* polar orthorhombic (Pca21) ZrO2 with Ca on 3.12% of the cation sites and compensating vacancies on 1.56% of the O sites, clamped to the polar phase's (001) plane at +2% biaxial strain, in its own lowest orientation, one quasi-random Zr31CaO63 cell: r2SCAN+rVV10 crystal volume per cation-sublattice site 34.78 Å³, average in-plane stress (positive = tensile, negative = compressive) 5.5 GPa
* tantalum (Ta) (Im-3m, cubic), dissolved Si: optB86b-vdW on r2SCAN geometries (remark: the same calculation in r2SCAN missed its lab check on differences between solutes) activation energy for vacancy-mediated diffusion at equilibrium, referenced to the most stable site 3.53 eV
* Ge dangling bond (Ge_3≡Ge•) with added H near the SiO2/Ge(001) interface, 0.7 Å into the Ge from interface 1: HISS (remark: one site in one model; shallow levels aren't counted; a lower structure may be missing) equilibrium charge state for any Fermi level position in the Ge gap 0.00 e
* gas-phase abstraction Rh(cod)Cp + OH → Rh(cyclo[CH2CH2CHCHCH2CHCHCH])Cp + H2O, cod: 1,5-cyclooctadiene: ωB97X-D3(BJ) molar reaction entropy Δ_rS at T = 298 K and p = 1 bar 16.1 J/(mol K), ΣZPE(products) − ΣZPE(reactants) -4.0 kJ mol⁻¹
* gas-phase reaction Sb(OH)2 → Sb(OH) + OH: ωB97M(2)//PBE0-D3(BJ) (remark: not checked against measurements) BDE at 298 K 337.4 kJ mol⁻¹
* gaseous MnI(CO)5, name: pentacarbonyliodomanganese: ωB97M-V without VV10//ωB97X-D3(BJ) net dipole moment 3.46 D
* hafnium disilicide (HfSi2) (Cmcm, orthorhombic), Si on the Hf site (SiHf): RPBE + dilute-defect thermodynamics (remark: not checked against measurements) apparent defect formation energy at 300 °C, stoichiometric composition 1.45 eV, Arrhenius formation energy at 300 °C in Hf-rich material (0.2 at.% excess Hf) 3.15 eV, Arrhenius formation energy at 300 °C in Si-rich material (0.2 at.% excess Si) 0.60 eV
* a free-standing (010) film of 12 cation layers cut from θ (C2/m) Al2O3, indexed on a 11.8 × 2.9 × 5.6 Å cell, bare: r2SCAN+rVV10 (remark: this method missed its lab check) Δd_7,8/d_bulk (cation layers counted from the higher-vacuum-level face) 0.3 %, Δd_8,9/d_bulk (cation layers counted from the higher-vacuum-level face) -0.1 %, Δd_9,10/d_bulk (cation layers counted from the higher-vacuum-level face) 0.6 %, Δd_10,11/d_bulk (cation layers counted from the higher-vacuum-level face) 0.0 %, Δd_11,12/d_bulk (cation layers counted from the higher-vacuum-level face) 0.3 %
* A15 Mo3Ge (Pm-3n), averaged over orientations, single crystal with fully diffuse surfaces: r2SCAN + a Boltzmann size-effect model (remark: not checked against measurements; its bulk resistivity comes from a calculation that missed its lab check) thin-film resistivity at 295 K and 5 nm thickness 24.0 μΩ·cm, thin-film resistivity at 295 K and 10 nm thickness 19.4 μΩ·cm, thin-film resistivity at 295 K and 20 nm thickness 17.2 μΩ·cm, thin-film resistivity at 295 K and 50 nm thickness 15.9 μΩ·cm
* amorphous In-Ga-Zn oxide (In:Ga:Zn = 3:2:1), O atom (bonded to 2 In and 1 Zn; 3.83 Å from the defect) at interstitial H (charge +1; as a hydroxyl; nearest metals Ga at 2.4 Å, Zn at 2.5 Å, Ga at 3.1 Å, In at 3.2 Å and Zn at 3.7 Å): r²SCAN (remark: not checked against measurements; a learned potential made the glass; without the cell's charged background, about 0.2 eV higher per unit of positive charge; with the core hole its sign may differ) O 1s binding energy shift without final-state effects, relative to the O average in the defect-free film 0.17 eV, initial-state O 1s core-level binding energy shift relative to the same atom in the defect-free structure 0.00 eV
* dried amorphous SiO2, with strained, exposed Si and 1.4 free OH per nm², O atom (bonded to C, and to Si of the surface) of intact adsorbed benzaldehyde, coverage 0.69 per nm²: HSE06 ΔSCF on r2SCAN+rVV10 geometries (remark: its lab check passed, but had no case like this; one small patch, and a learned potential made the glass; the surface is metastable, as it has a lower form; at best metastable, as a reacted form is lower) E_B(O 1s) (adsorbate-free surface E_vac = 0, calibrated to one experimental line) 539.36 eV, O 1s CLS relative to the substrate component 1.20 eV
* a-Si3N4 with an areal density of 4.3 per nm² for NH2 and 4.3 per nm² for NH, reaction N-H* + Ru(tmm)(CO)3 → N-Ru(CO)3(tmm·H)* (Ru(tmm)(CO)3 = tricarbonyl(trimethylenemethane)ruthenium), 1.16 nm² cell: ωB97M-V//r2SCAN+rVV10 (remark: not checked against measurements; its edge-sharing tetrahedra may be unusually reactive; one patch of a glass that a learned potential made; the reference surface relaxed to a lower form; the slab has a lower form) ΔE_r for forming the adsorbed products from the non-interacting reactants -0.40 eV
* amorphous 2:1:1 indium-gallium-zinc oxide, O atom (bonded to 1 In and 2 Ga; 3.23 Å from the defect) at interstitial H (charge -1; as H on metal; nearest metals Ga at 1.7 Å, Ga at 1.7 Å, Ga at 2.8 Å, Ga at 3.1 Å and Zn at 3.3 Å): LAK on r2SCAN geometries (remark: such values missed their lab check; a learned potential made the glass; usually not the lowest form at this charge) ¹⁷O quadrupole coupling C_Q (eQV_zz/h) 4.86 MHz
* 4H-silicon carbide, Cr-on-Si substitution (CrSi), 4H polytype, charge 0, spin 1, on the quasi-cubic site of Si, about C3v symmetry, nucleus: Si with 4 C at 1.88 to 1.89 Å, 5.07 Å from the atom with the most spin: r2SCAN on HSE06 geometries atomic spin population (Voronoi partitioning) 0.000 electrons
* amorphous Ga-Zn oxide (Ga:Zn = 2:1), Zn atom (bonded to 4 O at 1.94 to 2.03 Å), defect-free, quenched sample 2: r²SCAN (remark: such values missed their lab check; a learned potential made the glass) ⁶⁷Zn NMR quadrupolar coupling parameter C_Q 28.4 MHz, electric field gradient asymmetry parameter 0.10
* O vacancy holding one H in amorphous In-Zn oxide (In:Zn = 5:1), Fermi level at the conduction band minimum, against ½O2 and ½H2: HISS (remark: a learned potential made the glass; not checked against measurements; some of its traps are shallow in r2SCAN, and may ionise in a larger cell) site-to-site variation (standard deviation) of ΔH_f for the defect with charge -1 0.65 eV